DFT results

According to rVV10, an iodine substitutional on tellurium (I(Te)) (site 2 of 5) in trigonal Pt₄S₃Te₅ [P3m1, no. 156] (1 in 20) has an average DOS within approximately ±0.4 eV of the Fermi level of 0.404 states/eV per atom. At the hybrid DFT (HSE06) level, a neutral niobium vacancy defect (Vac(Nb)) in rhombohedral Ti₃Nb₂Al₂C₃ [R3̄m, no. 166] (40-atom cell) shows an average DOS within approximately ±0.4 eV of the Fermi level of 0.291 states/eV per atom. According to DFT-PBEsol, tetragonal TiNi₂Ga [P4/mmm, no. 123] has an average DOS within approximately ±0.4 eV of the Fermi level of 0.796 states/eV per atom. At the BEEF-vdW level, orthorhombic Ca₂Ir₄ZnGe₃ [C222, no. 21] shows an average DOS within approximately ±0.4 eV of the Fermi level of 0.375 states/eV per atom. According to optB86b-vdW, a platinum substitutional on ruthenium (Pt(Ru)) (site 4 of 4) in trigonal Ru₄Co₇Ni [P3m1, no. 156] (8.33% Pt) has an average DOS within approximately ±0.4 eV of the Fermi level of 1.197 states/eV per atom, a spin polarization near the Fermi level of -18.25 %, a total magnetic moment per cell of 28.27 Bohr magnetons and a maximum local spin moment of 1.659 Bohr magnetons. According to HSEsol, monoclinic NbTiS₂Se₂ [C2/m, no. 12] has an average DOS within approximately ±0.4 eV of the Fermi level of 0.364 states/eV per atom. At the DFT (r2SCAN) level, an indium substitutional on gallium (In(Ga)) (4-fold site) in tetragonal Ca₂Ir₄Ga₃Al [P4̄m2, no. 115] (1 in 12) shows an average DOS within approximately ±0.4 eV of the Fermi level of 0.376 states/eV per atom. According to DFT (r2SCAN), a neutral ruthenium-on-cobalt antisite defect (Ru(Co)) in cubic RuCoGaSi [F4̄3m, no. 216] (32-atom cell) has an average DOS within approximately ±0.4 eV of the Fermi level of 0.353 states/eV per atom. At the DFT (r2SCAN) level, a neutral oxygen vacancy defect (Vac(O)) in orthorhombic Ba₄GaO [Pmn2₁, no. 31] (24-atom cell) shows an average DOS within approximately ±0.4 eV of the Fermi level of 0.905 states/eV per atom. According to PBEsol+SOC, orthorhombic UFe₂B₆ [Immm, no. 71] (remark: doubtful) has an average DOS within approximately ±0.4 eV of the Fermi level of 0.788 states/eV per atom, a maximum local spin moment of 0.366 Bohr magnetons and a maximum absolute site-resolved orbital moment m_orb of 0.339 Bohr magnetons. At the DFT-PBEsol level, an aluminum substitutional on germanium (Al(Ge)) (site 4 of 4) in hexagonal ZrMn₆GaGe₅ [P6̄m2, no. 187] (1 in 15) shows an average DOS within approximately ±0.4 eV of the Fermi level of 0.650 states/eV per atom, a spin polarization near the Fermi level of 25.79 %, a total magnetic moment per cell of 33.55 Bohr magnetons and a maximum local spin moment of 2.018 Bohr magnetons. At the DFT-PBEsol level, a phosphorus substitutional on arsenic (P(As)) in rhombohedral CaTaAs₂ [R3̄m, no. 166] (1 in 14) shows an average DOS within approximately ±0.4 eV of the Fermi level of 0.435 states/eV per atom. At the BEEF-vdW level, a neutral tungsten vacancy defect (Vac(W)) in tetragonal NbWCr₂ [P4/mmm, no. 123] (32-atom cell) shows an average DOS within approximately ±0.4 eV of the Fermi level of 0.945 states/eV per atom. According to TM, a neutral niobium vacancy defect (Va(Nb)) in hexagonal VNbCSn [P6̄m2, no. 187] (32-atom cell) has an average DOS within approximately ±0.4 eV of the Fermi level of 0.667 states/eV per atom. According to DFT (r2SCAN), Re substituting for Sc in rock-salt ScN [Fm-3m] (3.7% Re) (remark: doubtful: the cells may be in different spin or electronic states, so their differences needn't come from the stated change) has an average DOS within approximately ±0.4 eV of the Fermi level of 0.122 states/eV per atom. According to DFT-PBEsol, Re substituting for Mn (10-fold site) in MnRhBi3 [C2/m] (1 in 6) has an average DOS within approximately ±0.4 eV of the Fermi level of 0.625 states/eV per atom, a spin polarization near the Fermi level of -17.77 %, a total magnetic moment per cell of 16.95 Bohr magnetons and a maximum local spin moment of 3.805 Bohr magnetons. At the hybrid DFT (HSE06) level, monoclinic Ga₆N₃P₂As [Pm, no. 6] shows an average DOS within approximately ±0.4 eV of the Fermi level of 0.012 states/eV per atom. According to DFT-PBEsol, a neutral W-on-Al antisite in Nb2WAlC2 [P63mc] (48-atom cell) has an average DOS within approximately ±0.4 eV of the Fermi level of 0.406 states/eV per atom. According to DFT (r2SCAN), Mn substituting for Cu in Ba2MgCu2 [P4/mbm] (12.5% Mn) has an average DOS within approximately ±0.4 eV of the Fermi level of 0.730 states/eV per atom, a spin polarization near the Fermi level of -7.55 %, a total magnetic moment per cell of 4.003 Bohr magnetons and a maximum local spin moment of 4.308 Bohr magnetons. According to DFT (r2SCAN), ScPt2Ag [I4/mmm] has an average DOS within approximately ±0.4 eV of the Fermi level of 0.332 states/eV per atom. At the hybrid DFT (HSE06) level, Ta substituting for Mo in HfMoSi [P31m] (1 in 9) shows an average DOS within approximately ±0.4 eV of the Fermi level of 0.572 states/eV per atom. According to DFT-PBEsol, triclinic Pt₄Cu₅Al [P1̄, no. 2] has an average DOS within approximately ±0.4 eV of the Fermi level of 0.403 states/eV per atom. At the DFT (r2SCAN) level, trigonal Hf₂VC₃ [P3̄m1, no. 164] shows an average DOS within approximately ±0.4 eV of the Fermi level of 0.316 states/eV per atom. At the DFT (r2SCAN) level, a neutral hafnium-on-copper antisite defect (Hf(Cu)) in tetragonal Hf₄CuZn [P4/mcc, no. 124] (24-atom cell) shows an average DOS within approximately ±0.4 eV of the Fermi level of 0.931 states/eV per atom. According to TM, an antimony substitutional on sulfur (Sb(S)) in tetragonal AgZn₂MnS₄ [I4̄2m, no. 121] (1 in 16) has an average DOS within approximately ±0.4 eV of the Fermi level of 0.283 states/eV per atom, a spin polarization near the Fermi level of 78.04 %, a total magnetic moment per cell of 15 Bohr magnetons and a maximum local spin moment of 3.859 Bohr magnetons. At the hybrid DFT (HSE06) level, a gallium substitutional on tin (Ga(Sn)) (4-fold site) in orthorhombic La₂Cu₄AlSn₃ [C222, no. 21] (1 in 9) shows an average DOS within approximately ±0.4 eV of the Fermi level of 0.336 states/eV per atom. According to hybrid DFT (HSE06), tetragonal Zr₂GaSb₃ [P4̄m2, no. 115] has an average DOS within approximately ±0.4 eV of the Fermi level of 0.280 states/eV per atom. At the DFT-PBEsol level, S substituting for O in rutile WO2 [P42/mnm] (6.25% S) (remark: doubtful: the cells may differ in a second way, such as a distortion that only some of them made, so their differences needn't come from the stated change) shows an average DOS within approximately ±0.4 eV of the Fermi level of 0.303 states/eV per atom. At the hybrid DFT (HSE06) level, a platinum substitutional on iridium (Pt(Ir)) (10-fold site) in hexagonal ZrIrSn [P6̄2c, no. 190] (1 in 12) shows an average DOS within approximately ±0.4 eV of the Fermi level of 0.259 states/eV per atom. According to DFT-PBEsol, a silicon substitutional on carbon (Si(C)) in hexagonal Hf₂ZnC [P6₃/mmc, no. 194] (1 in 8) has an average DOS within approximately ±0.4 eV of the Fermi level of 0.623 states/eV per atom. At the HISS level, a tin substitutional on gallium (Sn(Ga)) (4-fold site) in orthorhombic Ca₂AgGa₃Ge₄ [C222, no. 21] (1 in 9) shows an average DOS within approximately ±0.4 eV of the Fermi level of 0.227 states/eV per atom. At the hybrid DFT (HSE06) level, Ni substituting for Pt (site 1 of 4) in Pt9Zn2Sn [P4/mmm] (1 in 18) shows an average DOS within approximately ±0.4 eV of the Fermi level of 0.557 states/eV per atom.